Calculated properties

We ran PET-MAD-S 1.6+D3(BJ) (machine-learned potential) on YGaF6 in Fm-3m (+2% biaxial strain in the (001) plane, other dimensions held) and found that its energy relative to the unstrained cell is 10.14 meV/atom and its mean in-plane stress, positive in tension is 4.641 GPa. When ordered Cd0.4Mg0.6S0.4Te0.6 in R3m, rhombohedral (+2% biaxial strain in the (0001) plane, other dimensions held) is calculated with DFT (PBEsol), the energy relative to the unstrained cell is 6.928 meV/atom and the mean in-plane stress, positive in tension is 1.811 GPa. We ran DFT (PBEsol) on rhombohedral BaBiO3 in R-3 (+2.25% biaxial strain in the (11-20) plane) (remark: doubtful: the cells may differ in a second way, such as a distortion that only some of them made, so their differences needn't come from the stated change) and found that its energy relative to the unstrained cell is 3.978 meV/atom. When CdGaAsS in R3m, rhombohedral (+2% biaxial strain in the (0001) plane) is calculated with DFT (PBEsol), the energy relative to the unstrained cell is 6.078 meV/atom and the mean in-plane stress, positive in tension is 2.393 GPa. When zircon-type hafnium silicate (+2% biaxial strain in the (100) plane) is calculated with OFR2, the energy relative to the unstrained cell is 13.78 meV/atom and the mean in-plane stress, positive in tension is 10.25 GPa. When ordered Mg0.5Zn0.5O in I41/amd, tetragonal (-1.5% biaxial strain in the (001) plane) is calculated with DFT (r2SCAN), the energy relative to the unstrained cell is 4.157 meV/atom and the mean in-plane stress, positive in tension is -4.747 GPa. We ran DFT (LDA) on Cd2HgZnSe3S in Pmm2 (+1.2% biaxial strain in the (001) plane) and found that its energy relative to the unstrained cell is 1.124 meV/atom and its mean in-plane stress, positive in tension is 0.619 GPa. When In2PdNi intermetallic in P4/mmm, tetragonal (+6.75% shear strain between [001] and [100]) is calculated with PET-OMat-S (machine-learned potential), the energy relative to the unstrained cell is 12.63 meV/atom and the shear stress is 3.583 GPa. We ran DFT (PBEsol) on Ca2HgF6 in Immm (+2.4% biaxial strain in the (001) plane) and found that its energy relative to the unstrained cell is 5.897 meV/atom and its mean in-plane stress, positive in tension is 2.800 GPa. We ran vdW-DF3-opt1 on yttrium scandium indium nitride (YScIn2N4) in P4mm, tetragonal (+2% biaxial strain in the (001) plane, other dimensions held) and found that its energy relative to the unstrained cell is 11.26 meV/atom and its mean in-plane stress, positive in tension is 6.955 GPa. When hexagonal iron germanide (-2.4% uniaxial strain along [1-100]) is calculated with PET-OMat-S (machine-learned potential), the energy relative to the unstrained cell is 5.477 meV/atom and the uniaxial stress, positive in tension is -5.030 GPa. When ordered In0.75Al0.25As0.5Sb0.5 in Pmm2, orthorhombic (+3% uniaxial strain along [010], other dimensions held) is calculated with DFT (PBEsol), the energy relative to the unstrained cell is 7.348 meV/atom and the uniaxial stress, positive in tension is 2.565 GPa.